First-principles data

r2SCAN-L gives ordered In0.25Ga0.5Al0.25Sb0.5As0.5 (#38) an energy of mixing from InGa2AlSb4 and InGa2AlAs4 in the Amm2 structure of 31.61 meV/atom.